Calculated properties

r²SCAN+rVV10 predicts that the (011) face of barium indium telluride BaIn2Te4 [Cccm] has an electron affinity Eea calculated with a semilocal XC functional of 4.44 eV and a depth of the valence band maximum below the vacuum level in semilocal DFT of 5.64 eV.
r²SCAN gives the (010) surface of Cu9Al27BiAs17Se18 [Pmm2] (remark: may be polar) a γ_surf of 0.68 J/m^2.
band alignment in G0W0 (on r²SCAN's bands) gives the (0001) surface of rhombohedral Al4C3 [R-3m] a G0W0 ionization potential of 4.96 eV and a depth of the G0W0 quasiparticle conduction band edge below the vacuum level of 2.58 eV.
HSE06+D3 predicts that AlGeTe3 [P-31m] has a net magnetization of 0.00 μB/atom.